HSE06+D3(BJ) predicts that Mn2CoO6 (space group P-31m) (remark: doubtful) has a computed Eg of 2.56 eV.
PBEsol+DMFT gives hexagonal Ti₃VC₂ (titanium vanadium carbide) (space group No. 194) a highest long-lived on-site d-electron moment in the paramagnetic (PM) phase of 1.096 μ_B and a largest instantaneous d-shell magnetic moment of 2.333 μ_B.
MACE-MPA-0 (machine-learned potential) predicts that a neutral Ge interstitial in CdZnGeO4 (space group I212121) (28-atom cell, from the pure elements) has an E_form of 2.74 eV.
r2SCAN meta-GGA gives Ta substituting for Mg in akimotoite (MgSiO3) (space group R-3) (1 in 8) (remark: doubtful) a largest on-site spin moment of 1.443 μ_B.
MACE-MPA-0 (machine-learned potential) gives a neutral missing Cs atom in rhombohedral CsTlBr₂ (cesium thallium bromide) (space group No. 166) (28-atom cell, from the pure elements) an E_form of 2.98 eV.
GGA-PBEsol gives the (101̄0) surface of trigonal Sr₂MgS₃ (strontium magnesium sulfide) (space group No. 164) (14.0 Å film) a γ_surf of 0.92 J m⁻².
GGA-PBEsol predicts that Rh2PtIn (space group I4/mmm) has a formation energy from the elements of -0.20 eV atom⁻¹.
GGA-PBEsol predicts that Pb replacing As in triclinic Pd₃As (palladium arsenide) (space group No. 1) (1 in 8) has a density of electronic states g(E) within roughly 0.4 eV on either side of the Fermi level of 0.444 states/eV per atom.
r2SCAN meta-GGA gives monoclinic Ir₄PbGe₃ (iridium lead germanide) (space group No. 6) a formation energy from the elements of -0.16 eV atom⁻¹.
rVV10 predicts that a neutral missing As atom in tetragonal UAsS (space group No. 139) (30-atom cell) has a density of electronic states g(E) within roughly 0.4 eV on either side of the Fermi level of 1.532 states/eV per atom, a spin polarization around the Fermi energy of 67.76 % and a largest on-site spin moment of 1.837 μ_B.
HSE06 hybrid DFT predicts that vanadium replacing Hf (6-fold site) in monoclinic Hf₃Co₄Ge₂Si₂ (space group No. 12) (1 in 9) has an energy of substitution of 1.69 eV.
SOGGA predicts that W substituting for Ge in β-MoGe2 (space group I4/mmm) (1 in 18) has a density of electronic states g(E) within roughly 0.4 eV on either side of the Fermi level of 0.370 states/eV per atom.